Simulation summary

When an isolated V adatom on Rh(100) is calculated with transition-state theory on RPBE with r2SCAN+rVV10's prefactor (remark: the same calculation in r2SCAN+rVV10 missed its lab check on barriers; the prefactor is assumed, and may be tenfold off), the rate per path of exchange with a surface atom (25 °C) is 1.1 s⁻¹, the rate per path of exchange with a surface atom (100 °C) is 390 s⁻¹, the rate per path of exchange with a surface atom (250 °C) is 300000 s⁻¹ and the rate per path of exchange with a surface atom (400 °C) is 1.2e+07 s⁻¹.

We ran transition-state theory on r2SCAN+rVV10 on a single Au adatom on Cu(110) under 1.5% of biaxial compression (remark: not checked against measurements; the prefactor is assumed, and may be tenfold off) and found that its rate per path of exchange with a surface atom (25 °C) is 9.2e+06 s⁻¹, its rate per path of exchange with a surface atom (100 °C) is 1e+08 s⁻¹, its rate per path of exchange with a surface atom (250 °C) is 1.6e+09 s⁻¹ and its rate per path of exchange with a surface atom (400 °C) is 7.5e+09 s⁻¹.

When one Ru adatom on strained Au(111) (εxx = εyy = +1.5%) is calculated with transition-state theory on RPBE with r2SCAN+rVV10's prefactor (remark: not checked against measurements; the prefactor is assumed, and may be tenfold off), the rate per path of exchange with a surface atom (25 °C) is 1.1e+06 s⁻¹, the rate per path of exchange with a surface atom (100 °C) is 2.2e+07 s⁻¹, the rate per path of exchange with a surface atom (250 °C) is 6.2e+08 s⁻¹ and the rate per path of exchange with a surface atom (400 °C) is 4e+09 s⁻¹.

When an isolated Ti adatom on Al(100) is calculated with transition-state theory on PBEsol with r2SCAN+rVV10's prefactor (remark: the same calculation in r2SCAN+rVV10 missed its lab check on barriers; functionals disagree on its spin; the prefactor is assumed, and may be tenfold off), the rate per path of exchange with a surface atom (25 °C) is 2.2e+09 s⁻¹, the rate per path of exchange with a surface atom (100 °C) is 1e+10 s⁻¹, the rate per path of exchange with a surface atom (250 °C) is 5.7e+10 s⁻¹ and the rate per path of exchange with a surface atom (400 °C) is 1.5e+11 s⁻¹.

We ran transition-state theory on PBEsol with r2SCAN+rVV10's prefactor on an isolated Ta adatom on Mo(211) (remark: the same calculation in r2SCAN+rVV10 missed its lab check on barriers; the prefactor is assumed, and may be tenfold off) and found that its rate per path of exchange with a surface atom (25 °C) is 4.2e-10 s⁻¹, its rate per path of exchange with a surface atom (100 °C) is 9.5e-06 s⁻¹, its rate per path of exchange with a surface atom (250 °C) is 0.87 s⁻¹ and its rate per path of exchange with a surface atom (400 °C) is 490 s⁻¹.